Simulation summary

Ti3NbFe2 (P4/mmm) by r2SCAN+SOC -> calculated band gap Eg 0.00 eV
BaFe2As4O14 (C2/c) by DFT-HSE06 (remark: not the ground state) -> calculated band gap Eg 3.84 eV